Compound, Symmetry, Functional, Formation energy [eV per atom]
Ni6NbZr, "P-6m2, #187", r²SCAN, -0.35